First-principles data

| Formula | Space group | Case | Functional | Remark | Result |
|---|---|---|---|---|---|
| TiMo$_{2}$S$_{3}$Se$_{3}$ | No. 8 | P on the S site (PS) (next to 1 Mo and 2 Ti), 1 in 9 | r2SCAN+D3(BJ) | - | a-axis lattice constant 12.37 Å; b-axis length 3.321 Å; unit-cell edge length c 10.05 Å; ⟨d⟩ from the doped site to its 3 NNs 2.371 Å; ΔV$_{atom}$/V$_{atom}$ 1.196 % |
| Hf$_{5}$SnSb$_{2}$ | No. 15 | Al on the Sn site (AlSn), 1 in 4 | r2SCAN meta-GGA | - | a-axis lattice constant 12.37 Å; b-axis length 11.01 Å; unit-cell edge length c 5.621 Å; ⟨d⟩ from the doped site to its 10 NNs 2.867 Å; ΔV$_{atom}$/V$_{atom}$ -0.984 % |
| Ba$_{2}$CaSeO$_{6}$(110) | No. 225 | 8.7 Å film | r2SCAN meta-GGA | - | E$_{vac}$ − E$_{VBM}$ 5.22 eV |
| In$_{3}$AlAs$_{2}$Sb$_{2}$ | No. 1 | neutral Al vacancy (VAl), 32-atom cell, from the pure elements | r2SCAN meta-GGA | - | E$_{f}$ 3.36 eV |
| RhCo4 | I4/mmm | (110) surface, 5.4 Å film | DFT (PBEsol) | - | calculated electronic band gap 0.00 eV |
| Mo$_{4}$S$_{7}$Te | No. 156 | neutral S vacancy (VS) (site 3 of 7), 36-atom cell, from the pure elements | SOGGA11 | doubtful: it includes the strain energy of another functional's geometry | E$_{f}$ 2.49 eV |
| NaCuF$_{3}$ (sodium trifluorocuprate) | No. 62 | (100) face, 11.1 Å film | TASK | - | EA 5.41 eV |
| IrPtGe | No. 216 | neutral Ge on the Pt site (GePt), 24-atom cell, from the pure elements | HSE06 hybrid DFT | doubtful: it includes the strain energy of another functional's geometry | E$_{f}$ 1.93 eV |